Calculated properties

InBi(100) surface (P4/nmm, no. 129), 4.9 Å slab | GGA-PBEsol | mean nearest-neighbor separation 3.162 Å | slab thickness between the outermost nuclei 2.637 Å | shortest interatomic distance 3.162 Å
W4Mo (C2/m), (100) surface, 19.3 Å film | GGA-PBEsol | mean nearest-neighbor separation 2.654 Å | slab thickness between the outermost nuclei 17.65 Å | shortest interatomic distance 2.508 Å
chalcopyrite CuGaSe2(110) surface, 7.8 Å slab | DFT-LDA | mean nearest-neighbor separation 2.332 Å | slab thickness between the outermost nuclei 6.561 Å | shortest interatomic distance 2.281 Å
orthorhombic CrB(001) surface, 7.2 Å slab | GGA-PBEsol | mean nearest-neighbor separation 1.935 Å | slab thickness between the outermost nuclei 5.798 Å | shortest interatomic distance 1.746 Å
TiMoGe2Si2(110) surface (F222, no. 22), 8.4 Å slab | GGA-PBE | mean nearest-neighbor separation 2.531 Å | slab thickness between the outermost nuclei 7.853 Å | shortest interatomic distance 2.465 Å
AlN (Fm-3m), (110) surface, 4.3 Å film | GGA-PBEsol | mean nearest-neighbor separation 1.986 Å | slab thickness between the outermost nuclei 2.796 Å | shortest interatomic distance 1.972 Å
NiCdSb4(001) surface (P21/c, no. 14), 6.6 Å slab | GGA-PBE | mean nearest-neighbor separation 2.592 Å | slab thickness between the outermost nuclei 4.869 Å | shortest interatomic distance 2.545 Å
Sc2InN3(10-10) surface (P-3m1, no. 164), 5.6 Å slab | GGA-PBE | mean nearest-neighbor separation 2.041 Å | slab thickness between the outermost nuclei 4.506 Å | shortest interatomic distance 2.015 Å
CuGaSSe(010) surface (Cc, no. 9), 7.8 Å slab | GGA-PBE | mean nearest-neighbor separation 2.293 Å | slab thickness between the outermost nuclei 6.449 Å | shortest interatomic distance 2.201 Å
MoPt(100) surface (Pmma, no. 51), 9.0 Å slab | GGA-PBE | mean nearest-neighbor separation 2.673 Å | slab thickness between the outermost nuclei 6.747 Å | shortest interatomic distance 2.642 Å
wurtzite CuCl(10-10) surface, 9.9 Å slab | r²SCAN (remark: doubtful: the cells may differ in a second way, such as a distortion that only some of them made, so their differences needn't come from the stated change) | mean nearest-neighbor separation 2.262 Å | slab thickness between the outermost nuclei 7.845 Å | shortest interatomic distance 2.234 Å
ZrRuN2(11-20) surface (R-3m, no. 166), 8.3 Å slab | GGA-PBE | mean nearest-neighbor separation 2.134 Å | slab thickness between the outermost nuclei 6.538 Å | shortest interatomic distance 2.098 Å
Ca4AsSbO(100) surface (I4mm, no. 107), 4.6 Å slab | GGA-PBEsol | mean nearest-neighbor separation 2.518 Å | slab thickness between the outermost nuclei 4.036 Å | shortest interatomic distance 2.204 Å
CuPt-ordered Ga0.5Al0.5As(11-20) surface, 6.0 Å slab | DFT-LDA | mean nearest-neighbor separation 2.429 Å | slab thickness between the outermost nuclei 4.453 Å | shortest interatomic distance 2.415 Å
orthorhombic SrRuO3(001) surface, 11.1 Å slab | GGA-PBEsol | mean nearest-neighbor separation 2.036 Å | slab thickness between the outermost nuclei 10.32 Å | shortest interatomic distance 1.849 Å
Al3As2Sb(100) surface (Imm2, no. 44), 10.3 Å slab | GGA-PBEsol | mean nearest-neighbor separation 2.481 Å | slab thickness between the outermost nuclei 9.056 Å | shortest interatomic distance 2.425 Å
HfWO4(001) surface (P21, no. 4), 10.3 Å slab | GGA-PBEsol | mean nearest-neighbor separation 2.005 Å | slab thickness between the outermost nuclei 9.365 Å | shortest interatomic distance 1.912 Å
InP, slab cut parallel to the (110) plane, thickness ~8 Å, N replacing the outermost P atoms | GGA-PBE | mean nearest-neighbor separation 2.289 Å | thickness t measured between outermost atomic centres 5.446 Å | nearest-neighbor distance between a substituted site and the rest of the film 2.152 Å
Co (Fm-3m), (001) surface, 8.7 Å film | GGA-PBEsol | mean nearest-neighbor separation 2.418 Å | slab thickness between the outermost nuclei 6.835 Å | shortest interatomic distance 2.408 Å
In2GaN3(100) surface (I-4m2, no. 119), 6.9 Å slab | GGA-PBE | mean nearest-neighbor separation 2.037 Å | slab thickness between the outermost nuclei 5.473 Å | shortest interatomic distance 1.924 Å
MnP-type CrP(010) surface, 4.5 Å slab | GGA-PBEsol (remark: doubtful) | mean nearest-neighbor separation 2.243 Å | slab thickness between the outermost nuclei 3.123 Å | shortest interatomic distance 2.211 Å
BiSbSe2Te, sheet | GGA-PBE | mean nearest-neighbor separation 2.894 Å | thickness t measured between outermost atomic centres 7.247 Å | cell parameter a 7.285 Å | b-axis lattice constant 12.63 Å | average distance d_avg from Bi to the 6 nearest atoms 3.073 Å | average distance d_avg from Sb to the 6 nearest atoms 3.004 Å
ZnGeN2(11-20) surface (R3m, no. 160), 9.5 Å slab | GGA-PBEsol | mean nearest-neighbor separation 1.858 Å | slab thickness between the outermost nuclei 8.585 Å | shortest interatomic distance 1.763 Å
Bh CoPt (P-6m2), (11-20) surface, 5.4 Å film | GGA-PBEsol | mean nearest-neighbor separation 2.439 Å | slab thickness between the outermost nuclei 3.985 Å | shortest interatomic distance 2.373 Å